Simulation summary

According to r²SCAN+SOC, Ag incorporated on the Pd sublattice (site 1 of 4) in Hf2Pd9Sn in P4/mmm, No. 123 (1 in 18) has a substitution energy of 1.1 eV.

At the DFT-r2SCAN level, Bi substituting for Te (next to 1 Ag and 2 In) in AgIn4AlTe8 in P-42m (1 in 16) shows a substitution energy of 1.2 eV.

At the PET-OMat-S+D3(BJ) (machine-learned potential) level, vanadium incorporated on the Hf sublattice in HfS4Se2Zr2 in P3m1, No. 156 (1 in 4) shows a substitution energy of 2.8 eV.

According to r²SCAN+D3(BJ)-ATM+SOC, Sb incorporated on the S sublattice (site 1 of 2) in 4Hb-S2Ta (1 in 24) has a substitution energy of 2.4 eV.

At the DFT-HSE06 level, Ge incorporated on the Sb sublattice (next to 4 Ga) in AlAsGaSb in P3m1, No. 156 (1 in 9) (remark: doubtful: it includes the strain energy of another functional's geometry) shows a substitution energy of 0.7 eV.

At the HSE06+D3(BJ) level, S substituting for O (site 8 of 8) in MgSn3Zn4O8 in Pm (1 in 16) shows a substitution energy of 2.8 eV.

At the r²SCAN+D3(BJ)-ATM level, Sr incorporated on the Ca sublattice (site 1 of 3) in Ca6OSi2 in P2_1/c, No. 14 (1 in 24) (remark: doubtful: it includes the strain energy of another functional's geometry) shows a substitution energy of 0.3 eV.

According to BEEF-vdW, Ga incorporated on the Zn sublattice in orthorhombic Cu2Se4SiZn (1 in 4) (remark: doubtful: it includes the strain energy of another functional's geometry) has a substitution energy of 1.0 eV.

At the DFT-HSE06 level, In incorporated on the Al sublattice (site 2 of 2) in D022 Al3Ta (1 in 27) shows a substitution energy of 1.1 eV.

According to BEEF-vdW, Cd incorporated on the Au sublattice in Au2Pt7Sr3 in C2/m, No. 12 (1 in 6) (remark: doubtful: it includes the strain energy of another functional's geometry) has a substitution energy of -0.1 eV.

According to DFT (LDA), Ga incorporated on the Zn sublattice in MgSc2Zn in P4mm, No. 99 (1 in 8) (remark: doubtful: it includes the strain energy of another functional's geometry) has a substitution energy of -0.5 eV.

According to DFT-r2SCAN, C incorporated on the P sublattice (site 1 of 3) in As2In8P3Sb3 in Cm, No. 8 (1 in 9) (remark: doubtful) has a substitution energy of 3.2 eV.

At the MACE-MPA-0 (machine-learned potential) level, S incorporated on the O sublattice (next to 1 Bi) in Ba2BiKO5 in Immm, No. 71 (1 in 20) shows a substitution energy of 1.8 eV.

At the DFT-PBEsol level, Fe incorporated on the Ni sublattice (next to 4 Co, 4 Ir and 4 Ni) in Co3IrMoNi3 in P-4m2, No. 115 (1 in 12) shows a substitution energy of -0.2 eV.

At the DFT-PBEsol level, Sb incorporated on the Ni sublattice (site 2 of 2) in NiO4W in C2/m, No. 12 (1 in 4) shows a substitution energy of 0.8 eV.

According to DFT-PBEsol, Te incorporated on the Sb sublattice in a sheet of OSbSe (1 in 10) has a substitution energy of 1.6 eV.

At the r²SCAN+rVV10 level, Pb incorporated on the In sublattice (site 3 of 3) in GaIn6N8Y in P-42m, No. 111 (1 in 12) shows a substitution energy of 1.9 eV.

At the MS0 level, I incorporated on the Se sublattice (site 2 of 2) in Pb2SeTe in P2/m, No. 10 (1 in 6) (remark: doubtful: it includes the strain energy of another functional's geometry) shows a substitution energy of 0.5 eV.

At the rVV10 level, Se incorporated on the Te sublattice in Hf3S5Te in P3m1, No. 156 (1 in 4) shows a substitution energy of -0.9 eV.

At the SevenNet-l3i5 (machine-learned potential) level, I incorporated on the Br sublattice (site 1 of 2) in Br3FPdTl2 in Amm2, No. 38 (1 in 12) (remark: doubtful: it includes the strain energy of another functional's geometry) shows a substitution energy of 0.3 eV.

At the mBEEF level, Mn incorporated on the Lu sublattice in M-fergusonite LuNbO4 (1 in 4) (remark: doubtful: it includes the strain energy of another functional's geometry) shows a substitution energy of 6.4 eV.

At the r²SCAN+rVV10 level, Cd incorporated on the In sublattice (site 3 of 3) in As4In6NP in C2, No. 5 (1 in 24) (remark: doubtful: it includes the strain energy of another functional's geometry) shows a substitution energy of 1.0 eV.

According to SCAN+rVV10, Hg incorporated on the Cd sublattice in CdCu2SnTe4 in I-42m, No. 121 (1 in 4) (remark: doubtful: it includes the strain energy of another functional's geometry) has a substitution energy of 0.5 eV.

At the rVV10 level, Bi incorporated on the Te sublattice in Se3TeZn4 in Pmm2, No. 25 (1 in 4) shows a substitution energy of 1.4 eV.